Calculated properties

compound	space group	functional	formation energy from the elements [eV/atom]
Ag1 Cd2 Cu3 Se8 Sn2	C2, #5	PBEsol	-0.33
Al1 Cu3 In2 Y3	Amm2, #38	PET-OMat-S (machine-learned potential)	-0.44